1. the reaction Mo(N(CH3)2)4(g) + 2 Si2H6(g) → Mo(s) + 4 SiH3N(CH3)2(g): optB88-vdW//rev-vdW-DF2 (remark: this method missed its lab check, putting depositions too far uphill) reaction energy (electronic) -2.78 eV, ΔG at 200 °C with each gas at 1 bar -3.49 eV, ΔG at 300 °C with each gas at 1 bar -3.64 eV, ΔG at 400 °C with each gas at 1 bar -3.79 eV
2. gaseous SbMe2(NCO)⁻, doublet, anion of: (isocyanato)dimethylantimony: ωB97X-D3(BJ) Sb–C distance (center to ligand) 2.153 Å, Sb–N interatomic distance 2.758 Å, carbon–antimony–carbon angle 94 °, angle C-Sb-N 80 °